{"formula": "In3GaSb4", "sg": "P-43m", "xc": "PBEsol", "remark": "doubtful", "transverse speed of sound in a polycrystal [km/s]": 1.610, "elastic Debye temperature [K]": 168.5}
{"formula": "intermetallic Ta2NbMoCo12", "sg": "#44", "xc": "MACE-MPA-0 (machine-learned potential)", "transverse speed of sound in a polycrystal [km/s]": 3.041, "elastic Debye temperature [K]": 441.8}